Calculated properties

[r2SCAN+rVV10] orthorhombic Nb₂O₇Rh (space group #20): ρ = 5.84 g/cm^3, energy above the convex hull of competing phases = 63 meV per atom, cohesive energy = 6.22 eV atom⁻¹, electronic density of states at the Fermi level N(EF) = 0.09 per eV per atom
[DFT-r2SCAN] CaLa2Fe3Ru3Ge6 (space group I-4m2): ρ = 7.47 g/cm^3, energy above the convex hull of competing phases = 55 meV per atom, cohesive energy = 4.92 eV atom⁻¹, electronic density of states at the Fermi level N(EF) = 0.40 per eV per atom
[r2SCAN+rVV10] orthorhombic CoMgTe₃ (space group #31): ρ = 6.54 g/cm^3, energy above the convex hull of competing phases = 60 meV per atom, cohesive energy = 3.33 eV atom⁻¹, electronic density of states at the Fermi level N(EF) = 0.18 per eV per atom
[DFT-r2SCAN] Ba4MnFeHfTaO11F (space group P42/mmc): ρ = 7.41 g/cm^3, cohesive energy = 6.19 eV atom⁻¹